First-principles data

Within CCSD(T)//ωB97X-D3(BJ), the gas-phase electron-impact dissociative ionization e + SnF₂ → SnF⁺ + F + 2e (remark: not checked against measurements) is found to have a thermochemical reaction threshold ΔE(0 K) of 12.50 eV.